First-principles data

crystal & system & functional & remark & result \\
\hline
restructured amorphous Si$_3$N$_4$ with fluorine and NH & recoil ejection of NH from the surface, entire NH fragment knocked perpendicularly away from the surface, initially held by 2 N–Si bonds with its N atom 0.68 Å lower than the highest atom, lateral cell area 1.16 nm², 0 K & DFT (r2SCAN) & a learned potential made the glass & mean length of its N-Si bonds to the surface (before the kick) 1.71 Å; N-H bond length within the group (before the kick) 1.01 Å; net charge of the group from Bader analysis before the impulse -1.50 e; net Bader charge of the kicked nitrogen atom prior to recoil -1.98 e; mean Bader charge ⟨q_Si⟩ of its bonding partners before the recoil 3.05 e \\
amorphous Al2O3 with 7.2 OH per nm² & reaction O-H* + AlMe2(OiPr) → O-AlMe(OiPr)* + CH4 (AlMe2(OiPr) = isopropoxodimethylaluminium) at a full inhibitor layer of acetylacetone (enol) (bound by Hacac + OH* → C5H7O2* + H2O; 3.6 per nm²), 1.11 nm² cell, gas at 10 Pa & transition-state theory on optB88-vdW//r2SCAN+rVV10 & not checked against measurements; one patch of a glass that a learned potential made; the slab has a lower form; with estimated vibrations & base-10 logarithm of the per-site net rate in s⁻¹ at 150 °C, assuming no competing reactions -6.0; base-10 logarithm of the per-site net rate in s⁻¹ at 250 °C, assuming no competing reactions -3.3; base-10 logarithm of the per-site net rate in s⁻¹ at 350 °C, assuming no competing reactions -3.4 \\